First-principles data

When the reaction [C6H4N3]* + Hf(NMe2)4 → NMe2* + [C6H4N3]Hf(NMe2)3* (Hf(NMe2)4 = tetrakis(dimethylamido)hafnium) at a full inhibitor layer of benzotriazole (bound by benzotriazole → C6H4N3* + ½ H2; 4.7 per nm²), less one molecule per cell, on pristine Cu(111) (1.48 nm² supercell, gas pressure 10 Pa) is calculated with transition-state theory on rev-vdW-DF2//r²SCAN+rVV10 (remark: not checked against measurements; an unconfirmed saddle; with estimated vibrations), the log10 of the first-order rate constant for reaction of the adsorbed species, in s⁻¹, at 250 °C is -12.9.